formula  symmetry  system  method  remark  result
4H-SiC  P63mc  Pd on Si's site, on the 2b site with 4 C neighbours at a mean 1.89 Å, in the growth that favours it most, with chemical potentials relative to the elements of -0.73 eV for Pd and -0.59 eV for Si  r2SCAN with HSE06 band edges  not checked against measurements  formation energy with Fermi level at valence band top (charge +2) 3.92 eV; formation energy with Fermi level at valence band top (charge +1) 4.55 eV; formation energy with Fermi level at valence band top (charge 0) 5.72 eV; formation energy with Fermi level at valence band top (charge -1) 7.42 eV; formation energy with Fermi level at valence band top (charge -2) 10.17 eV; formation energy with Fermi level in mid gap 5.72 eV
2H-tungsten(IV) selenide  P6_3/mmc  substitutional Ti on the W site, in the growth that favours it most, with chemical potentials relative to the elements of -3.93 eV for Ti and -1.83 eV for W  r2SCAN+rVV10 with HSE06 band edges  not checked against measurements  formation energy with Fermi level at valence band top (charge -1) 1.45 eV; formation energy with Fermi level at valence band top (charge -2) 2.26 eV; formation energy with Fermi level in mid gap 0.70 eV
macedonite (lead titanium oxide)  -  substitutional Ru on the Pb site, in the growth that favours it most, with chemical potentials relative to the elements of 0 eV for Ru and -0.9 eV for Pb  r2SCAN with HSE06 band edges  not checked against measurements  formation energy with Fermi level at valence band top (charge +4) -1.33 eV; formation energy with Fermi level at valence band top (charge +3) -0.32 eV; formation energy with Fermi level at valence band top (charge +2) 0.16 eV; formation energy with Fermi level at valence band top (charge +1) 0.69 eV; formation energy with Fermi level at valence band top (charge 0) 2.19 eV; formation energy with Fermi level at valence band top (charge -1) 4.07 eV
tungstenite (tungsten disulphide)  P6_3/mmc  substitutional Nb on the W site, in the growth that favours it most, with chemical potentials relative to the elements of -3.17 eV for Nb and -2.24 eV for W  r2SCAN+rVV10 with HSE06 band edges + a hydrogenic model with r2SCAN's band mass  not checked against measurements  formation energy with Fermi level at valence band top (charge 0) 0.10 eV
h-boron nitride  -  Mg interstitial defect, in the growth that favours it most, with chemical potentials relative to the elements of 0 eV for Mg  r2SCAN+rVV10 with HSE06 band edges  a lower state may be missing; an unsure finite-size correction; not checked against measurements  formation energy with Fermi level at valence band top (charge +2) -2.79 eV; formation energy with Fermi level in mid gap 2.73 eV
magnesia  -  substitutional Ba on the Mg site, in the growth that favours it most, with chemical potentials relative to the elements of -4.4 eV for Ba and -4.85 eV for Mg  r2SCAN with HSE06 band edges + a polaron self-interaction correction  not converged with the cell's size; not checked against measurements  formation energy with Fermi level at valence band top (charge +1) 4.27 eV
ferroelectric orthorhombic zirconium oxide  -  Ru interstitial defect, in the growth that favours it most, with chemical potentials relative to the elements of 0 eV for Ru  r2SCAN with HSE06 band edges  a lower state may be missing; not checked against measurements  formation energy with Fermi level at valence band top (charge +3) -3.30 eV; formation energy with Fermi level at valence band top (charge +2) -1.42 eV; formation energy with Fermi level at valence band top (charge +1) 2.04 eV; formation energy with Fermi level at valence band top (charge 0) 5.40 eV; formation energy with Fermi level at valence band top (charge -1) 9.95 eV; formation energy with Fermi level at valence band top (charge -2) 14.29 eV
ordered Hf0.5Zr0.5O2  P-1  substitutional C on the Zr site, an ordered alloy, in the growth that favours it most, with chemical potentials relative to the elements of -1.89 eV for C and -9.04 eV for Zr  r2SCAN with HSE06 band edges + a polaron self-interaction correction  not checked against measurements  formation energy with Fermi level at valence band top (charge +1) 1.17 eV
wurtzite cadmium(II) selenide  P6_3mc  substitutional As on the Cd site, in the growth that favours it most, with chemical potentials relative to the elements of 0 eV for As and -1.22 eV for Cd  r2SCAN+rVV10 with HSE06 band edges  not checked against measurements  formation energy with Fermi level at valence band top (charge +2) 0.17 eV; formation energy with Fermi level at valence band top (charge +1) 0.17 eV; formation energy with Fermi level at valence band top (charge -1) 3.83 eV; formation energy with Fermi level in mid gap 0.97 eV
cubic indium sesquioxide  -  substitutional Se on the O site, in the growth that favours it most, with chemical potentials relative to the elements of 0 eV for Se and -1.94 eV for O  r2SCAN with HSE06 band edges  an unsure finite-size correction; not checked against measurements  formation energy with Fermi level at valence band top (charge +6) -3.92 eV; formation energy with Fermi level at valence band top (charge +5) -3.25 eV; formation energy with Fermi level at valence band top (charge +4) -3.03 eV
ordered In0.75Al0.25As  P-43m  substitutional Zn on the Al site, an ordered alloy, in the growth that favours it most, with chemical potentials relative to the elements of -0.2 eV for Zn and -1.01 eV for Al  r2SCAN+rVV10 with HSE06 band edges  not checked against measurements  formation energy with Fermi level at valence band top (charge -1) 0.68 eV; formation energy with Fermi level in mid gap 0.16 eV
t-hafnium dioxide  -  substitutional Y on the Hf site, in the growth that favours it most, with chemical potentials relative to the elements of -8.58 eV for Y and -9.07 eV for Hf  r2SCAN with HSE06 band edges  not checked against measurements  formation energy with Fermi level at valence band top (charge -1) 2.99 eV; formation energy with Fermi level in mid gap -0.19 eV
aluminium antimonide  -  substitutional Fe on the Al site, in the growth that favours it most, with chemical potentials relative to the elements of -0.1 eV for Fe and -0.48 eV for Al  r2SCAN+rVV10 with HSE06 band edges  the defect may not keep this charge in a larger cell; not checked against measurements  formation energy with Fermi level at valence band top (charge +1) 1.54 eV
magnesium aluminum oxide spinel  Fd-3m  substitutional Cr on the Al site, in the growth that favours it most, with chemical potentials relative to the elements of 0 eV for Cr and -2.11 eV for Al  r2SCAN with HSE06 band edges  a lower state may be missing; the defect may not keep this charge in a larger cell; an unsure finite-size correction; not checked against measurements  formation energy with Fermi level at valence band top (charge +3) -1.97 eV
zinc blende Ge0.5Si0.5  F-43m  Al interstitial defect, in the growth that favours it most, with chemical potentials relative to the elements of 0 eV for Al  r2SCAN with HSE06 band edges + a hydrogenic model with r2SCAN's band mass  a lower state may be missing; not checked against measurements  formation energy with Fermi level at valence band top (charge 0) 3.51 eV
hexagonal La2O3  P-3m1  Ta on La's site, in the growth that favours it most, with chemical potentials relative to the elements of 0 eV for Ta and -1.69 eV for La  r2SCAN with HSE06 band edges  not checked against measurements  formation energy with Fermi level at valence band top (charge -4) 21.44 eV; formation energy with Fermi level in mid gap -0.61 eV